Computed values

At the r²SCAN level, Ti₅Si₃N (space group #193) shows a nearest neighbours (Ti–N) of 2.13 Å, a nearest neighbours (Ti–Si) of 2.58 Å and a nearest neighbours (Ti–Ti) of 2.58 Å.
At the r²SCAN level, Fe₂PdPt₉ (space group #123) shows a nearest neighbours (Fe–Pt) of 2.68 Å, a nearest neighbours (Pt–Pt) of 2.73 Å and a nearest neighbours (Pd–Pt) of 2.76 Å.
According to r2SCAN+rVV10, Ba₃InAs₃ (space group #62) has a nearest neighbours (In–As) of 2.67 Å and a nearest neighbours (Ba–As) of 3.21 Å.
According to r²SCAN, TbCu₂Si₂ (space group #139) has a nearest neighbours (Si–Si) of 2.35 Å, a nearest neighbours (Cu–Si) of 2.37 Å and a nearest neighbours (Tb–Si) of 3.04 Å.